First-principles data

TiZrVSe6 (R3), on the lattice of TiZrSnSe6; r2SCAN; net magnetic moment: 0.13 μB per atom
GeCu2O4 (No. 15), -1.2% uniaxial strain along [100]; LDA; net magnetic moment: 0.00 μB per atom
Ti4WCu3 (No. 123), on the lattice of Ti4WZn3; LDA (remark: doubtful: the smearing may have much effect on the result); net magnetic moment: 0.14 μB per atom
CoNiZnSn (No. 216); HSE06; net magnetic moment: 0.43 μB per atom